Computed values

formula, system, method, remark, log10 of the uptake rate on NiSi(010) over that on SiO2 (150 °C)
"bare NiSi(010), in the setting Pnma, whose b is the shortest axis versus amorphous SiO2 with 4.1 OH per nm²", "initial uptake of tricarbonyl(trimethylenemethane)ruthenium after the inhibitor (dimethylamino)trimethylsilane (100 Pa; a layer with a one-molecule gap in each cell wherever it stays, which leaves NiSi(010) with none), precursor at 10 Pa", transition-state theory on optB88-vdW//r²SCAN+rVV10 (no better than guessing on published processes), "r2SCAN+rVV10 missed its lab check on sticking probabilities; first steps on ideal surfaces, not a film's selectivity; one patch of a glass that a learned potential made; the reference surface relaxed to a lower form; the slab has a lower form; this approach missed its lab check on selectivity; uptake on NiSi(010) may be too high; uptake on SiO2 is rough", 15.7